formula & symmetry & case & functional & remark & result \\
\hline
β-Si3N4(0001) with 6.0 NH2 and 6.0 NH per nm² & - & C atom (in C2H10HfN3; bonded to 3 H and N; one of 2 alike) of the adsorbed product of the step N-Hf(NH2)(NMe2)2* + NH3 → N-Hf(NH2)2(NMe2)* + HNMe2 (earlier: Hf(NMe2)4 binds at N-H and loses NMe2 as HNMe2, then NH3 replaces the grafted group's NMe2 with NH2, releasing HNMe2), coverage 0.67 per nm² & PBEsol ΔSCF on r²SCAN+rVV10 geometries & not checked against measurements; the product may have lower forms & C 1s XPS peak shift in binding energy, with C bonded to 3 H and one N in vapor-phase Hf(NMe2)4 set to zero -1.84 eV \\
pristine iridium (111) substrate & - & C atom (in C6H18N3Si; bonded to 3 H and N; C-N 1.48 Å; one of 5 alike) of reacted SiH(NMe2)3 (split into C6H18N3Si (on Ir) and H (on Ir)), coverage 0.98 × 10¹⁴ cm⁻² & r²SCAN ΔSCF on r²SCAN+rVV10 geometries & not checked against measurements; other products may be lower & EB(C 1s) + Φ(adsorbate-free surface) − EB(C 1s, C bonded to 3 H and N in gas-phase SiH(NMe2)3) -0.18 eV; initial-state part of the C 1s shift (relative to C bonded to 3 H and N in gaseous SiH(NMe2)3, after adding the adsorbate-free surface's work function) 2.06 eV; final-state (screening) part of the C 1s shift (relative to C bonded to 3 H and N in gaseous SiH(NMe2)3, after adding the adsorbate-free surface's work function) -2.24 eV \\
amorphous Al2O3 bearing 7.2 OH groups per square nanometer & - & C atom (bonded to 2 H and 2 C) of intact adsorbed Si(nPr)Cl3, coverage 0.90 × 10¹⁴ cm⁻² & r²SCAN ΔSCF on r²SCAN+rVV10 geometries & not checked against measurements; one small patch, and a learned potential made the glass; the surface is metastable, as it has a lower form; at best metastable, as a reacted form is lower; a bond of the surface opens & core-level C 1s binding-energy shift (relative to C bonded to 2 H and 2 C in gaseous Si(nPr)Cl3) -1.01 eV; initial-state part of the C 1s shift (relative to C bonded to 2 H and 2 C in gaseous Si(nPr)Cl3) -0.17 eV; final-state (screening) part of the C 1s shift (relative to C bonded to 2 H and 2 C in gaseous Si(nPr)Cl3) -0.84 eV \\
4H-SiC & - & complex formed by antisite C on the Si sublattice and H at an interstitial site, 4H polytype, charge -1, on the Si site with 4 C at 1.88 to 1.89 Å, atom: C with 1 H at 1.11 Å and 3 C at 1.62 to 1.63 Å, part of the defect & HSE06 ΔSCF on r²SCAN geometries & such values missed their lab check; it made C-H's shift too negative & ΔEB(C 1s) relative to the perfect-crystal C site average 1.12 eV \\
Ru(0001) with one hcp-bound O atom per four top-layer Ru atoms (2×2 periodicity) & - & C atom (bonded to H, C and S, and to Ru of the surface) of intact adsorbed thiophene, coverage 0.99 × 10¹⁴ cm⁻² & r²SCAN ΔSCF on r²SCAN+rVV10 geometries & not checked against measurements; partly dissociated, with a bond stretched by over 18%; a bond of the surface opens & core-level C 1s binding-energy shift (relative to C bonded to H, C and S in gaseous thiophene, after adding the adsorbate-free surface's work function) -1.47 eV; initial-state part of the C 1s shift (relative to C bonded to H, C and S in gaseous thiophene, after adding the adsorbate-free surface's work function) 1.41 eV; final-state (screening) part of the C 1s shift (relative to C bonded to H, C and S in gaseous thiophene, after adding the adsorbate-free surface's work function) -2.88 eV \\
hydroxyl-covered monoclinic HfO2(-111) with OH densities of 2.3 nm⁻² (terminal) and 2.3 nm⁻² (bridging) & - & C atom (in C12H14Hf; bonded to H, 2 C and Hf; one of 8 alike) of the adsorbed product of the step O-H* + O-Hf(MeCp)2(OMe)* → (O)2Hf(MeCp)2* + MeOH (earlier: Hf(MeCp)2Me(OMe) binds at O-H and loses Me as CH4), coverage 0.76 × 10¹⁴ cm⁻² & r²SCAN ΔSCF on r²SCAN+rVV10 geometries & not checked against measurements; the product may have lower forms & core-level C 1s binding-energy shift (relative to C bonded to H, 2 C and Hf in gaseous Hf(MeCp)2Me(OMe), 1.42, 1.42 and 2.50 Å from its heavy neighbours) -0.09 eV; initial-state part of the C 1s shift (relative to C bonded to H, 2 C and Hf in gaseous Hf(MeCp)2Me(OMe), 1.42, 1.42 and 2.50 Å from its heavy neighbours) 0.84 eV; final-state (screening) part of the C 1s shift (relative to C bonded to H, 2 C and Hf in gaseous Hf(MeCp)2Me(OMe), 1.42, 1.42 and 2.50 Å from its heavy neighbours) -0.93 eV \\
Si(100)-(2×1), with one H on each dimer atom & - & C atom (in C9H17HfN2; bonded to H, 2 C and Hf; one of 5 alike) of the adsorbed product of the step Si-H* + HfCp(NMe2)3 → Si-Hf(C5H5)(NMe2)2* + HNMe2, coverage 0.85 per nm² & r²SCAN ΔSCF on r²SCAN+rVV10 geometries & not checked against measurements; the product may have lower forms & C 1s XPS chemical shift vs. C bonded to H, 2 C and Hf in the free HfCp(NMe2)3 molecule -0.30 eV; initial-state part of the C 1s shift (relative to C bonded to H, 2 C and Hf in gaseous HfCp(NMe2)3) 0.97 eV; final-state (screening) part of the C 1s shift (relative to C bonded to H, 2 C and Hf in gaseous HfCp(NMe2)3) -1.27 eV \\
amorphous SiO2 bearing 4.1 OH groups per square nanometer & - & C atom (in a molecule with no bond to the surface; bonded to O and Co; one of 2 alike) of intact adsorbed CoCp(CO)2, coverage 0.69 × 10¹⁴ cm⁻² & PBEsol ΔSCF on r²SCAN+rVV10 geometries & not checked against measurements; one small patch, and a learned potential made the glass; the surface is metastable, as it has a lower form & core-level C 1s binding-energy shift (relative to C bonded to O and Co in gaseous CoCp(CO)2) -0.32 eV \\
bare NiSi(010), in the setting Pnma, whose b is the shortest axis & - & C atom (bonded to H and 2 C; one of 2 alike) of intact adsorbed MgCp2, coverage 0.89 per nm² & RPBE ΔSCF on r²SCAN+rVV10 geometries & not checked against measurements; the thin slab distorts; the surface is metastable, as it has a lower form; partly dissociated, with a bond stretched by over 18%; at best metastable, as a reacted form is lower & core-level C 1s binding-energy shift (relative to C bonded to H, 2 C and Mg in gaseous MgCp2, after adding the adsorbate-free surface's work function) -1.02 eV \\
wurtzite AlN & P63mc & interstitial C, charge -2, atom: C with 1 N at 1.54 Å and 4 Al at 1.80 to 2.01 Å, part of the defect & r²SCAN ΔSCF & such values missed their lab check & C 1s core-level shift with respect to C_N in the -1 charge state -0.07 eV; initial-state component of the C 1s XPS chemical shift, referenced to carbon substituting for nitrogen in the -1 charge state -0.18 eV; final-state contribution to the C 1s core-level shift relative to C on the N site in charge state -1 0.11 eV \\
Mo(110) slab with a p(2×1) array of O adatoms in threefold-coordinated hollows (½ monolayer) & - & C atom (bonded to 3 H and In; C-In 2.22 Å) of intact adsorbed InMe3, coverage 0.89 × 10¹⁴ cm⁻² & r²SCAN ΔSCF on r²SCAN+rVV10 geometries & not checked against measurements; at best metastable, as a reacted form is lower & C 1s CLS (ref.: C bonded to 3 H and In in InMe3 gas, WF of adsorbate-free surface added) -1.57 eV; initial-state part of the C 1s shift (relative to C bonded to 3 H and In in gaseous InMe3, after adding the adsorbate-free surface's work function) 0.78 eV; final-state (screening) part of the C 1s shift (relative to C bonded to 3 H and In in gaseous InMe3, after adding the adsorbate-free surface's work function) -2.35 eV \\
bare amorphous InGaZnO4 & - & C atom (bonded to 3 H and N; one of 8 alike) of intact adsorbed Ti(NMe2)4, coverage 0.86 per nm² & PBEsol ΔSCF on r²SCAN+rVV10 geometries & not checked against measurements; one small patch, and a learned potential made the glass; at best metastable, as a reacted form is lower & C 1s core-level shift with respect to C bound to 3 H and N in gaseous Ti(NMe2)4 0.20 eV \\